Calculated properties

We ran r2SCAN+rVV10 on the reaction Ta-O-H* + TiCl4 → Ta-O-TiCl3* + HCl (next cycle's ligand exchange; following O-H* + TaCl5 → O-TaCl4* + HCl and then O-TaCl4* + H2O → O-TaCl3(OH)* + HCl and then O-TaCl3(OH)* + H2O → O-TaCl2(OH)2* + HCl and then O-TaCl2(OH)2* + H2O → O-TaCl(OH)3* + HCl and then O-TaCl(OH)3* + H2O → O-Ta(OH)4* + HCl; the grafted Ta is bonded to one O and one OH of the surface) on α-cristobalite SiO2(101) surface with 4.9 single silanol groups/nm² (1.63 nm² cell) and found that its TS bond length of the new H-Cl bond is 1.43 Å, its TS bond length of the new Ti-O bond is 1.94 Å, its TS bond length of the scissile O-H bond is 1.40 Å, its TS bond length of the scissile Ti-Cl bond is 3.20 Å and its lower limit of the transition-state imaginary vibrational frequency is 322 cm^-1.